DFT results

Q: What does optB86b-vdW give for cobalt at the nickel position in monoclinic Al5Ni2Nb (C2/m) (1 of 8 replaced) (remark: doubtful: it includes the strain energy of another functional's geometry)?
A: The energy of substitution is 0.03 eV.

Task: estimate the DFT-PBEsol result for a neutral nitrogen vacancy defect (site 3 of 4) in monoclinic Mg3GeSi4N8 (C2) (32-atom supercell, referenced to the pure elements).
Answer: formation enthalpy 4.00 eV

Q: What does TM give for gallium at the aluminum position (12-fold site) in tetragonal Al2Ag2Co (I4mm) (1 of 10 replaced) (remark: doubtful: it includes the strain energy of another functional's geometry)?
A: The energy of substitution is 0.10 eV.

Task: estimate the DFT-r2SCAN result for a neutral copper vacancy defect in trigonal CuRh2 (P-3m1) (27-atom simulation cell).
Answer: mean outward displacement of first-shell atoms from the defect site -0.017 Å and max. displacement of host atoms 0.019 Å

Task: estimate the DFT (LDA) result for the (110) surface of ThSi2-type YSi2 (I41/amd) (13.8 Å film).
Answer: vacuum work function 4.11 eV
When YSi2 (phase not stated) is measured, the work function is 3.26 eV.

Task: estimate the DFT-r2SCAN result for phosphorus at the antimony position (site 6 of 8) in monoclinic AlIn3Sb4 (Cm) (1 of 16 replaced).
Answer: unit-cell edge length a 29.72 Å, unit-cell parameter b 4.539 Å, cell length c 7.858 Å, mean dopant-site bond length (CN = 4) 2.595 Å and change in average atomic volume -1.925 %

Q: What does DFT-PBEsol give for Hf3Fe2Cu (P4/mmm)?
A: The volume per atom is 15.4 Å³ per atom.

Q: What does HSE06+D3(BJ) give for an ultrathin sheet of monoclinic PtSnS3Se (Cm) (1-layer) (remark: doubtful: it includes the strain energy of another functional's geometry)?
A: The heat of formation is -0.41 eV atom⁻¹.

Task: estimate the rVV10 result for orthorhombic CuSc2Se (Cmcm).
Answer: DOS within ~0.2 eV of EF 0.688 states/eV per atom

Task: estimate the DFT-HSE06 result for the (11-20) surface plane of rhombohedral Cu2AgNi (R3m) (3.9 Å slab).
Answer: DOS within ~0.2 eV of EF 0.246 states/eV per atom, spin polarization around the Fermi energy -6.52 % and highest spin magnetic moment among all atomic sites 1.046 μ_B

Task: estimate the DFT-r2SCAN result for neutral interstitial lanthanum in tetragonal InAg2La5 (I4/mcm) (32-atom simulation cell).
Answer: DOS within ~0.4 eV of EF 1.122 states/eV per atom

Task: estimate the HISS result for monoclinic PbAg2Br4 (C2/m).
Answer: calculated Eg^dir 4.003 eV and directionally averaged hole effective mass (harmonic mean) 1.660 m_0